DFT results

Formula	Case	Functional	Remark	Activation barrier from the separately adsorbed reactants [eV]
reaction Ir(EtCp)(chd)* + H* → Ir(chd)* + EtCpH* on Ir(211) precovered with 5.5 H per nm²	1.82 nm² cell, EtCpH: 1-ethylcyclopentadiene, chd: 1,3-cyclohexadiene	rev-vdW-DF2	this method missed its lab check on clean surfaces' barriers; an adsorbate's ring lies on the surface, and has nearly left its metal	1.66
MeCp(ads) + O(ads) → cyclo[C(CH2)CHCHCHCH](ads) + OH(ads) on Rh(100)	-	rev-vdW-DF2	this method missed its lab check	0.75